We ran r²SCAN on SrYAuSi3 (space group Fmmm, orthorhombic) and found that its mean interband ε2 from 800 to 2500 nm is 15. We ran r²SCAN on Y3Mg3RhPtCu (space group P-6, hexagonal) and found that its resistivity times mean free path along worst axis is 31.6 ×10⁻¹⁶ Ω m². We ran r2SCAN+rVV10 shifted to the HSE06 gap on Na2LiTlBr4 (space group Cmcm) and found that its refractive index at 589 nm (along a) is 1.90, its refractive index at 589 nm (along b) is 1.90 and its refractive index at 589 nm (along c) is 1.88. When PtSi64 (space group P-43m, cubic) is calculated with r²SCAN, the mean Bader charge (Pt) is -0.89 e and the mean Bader charge (Si) is 0.01 e.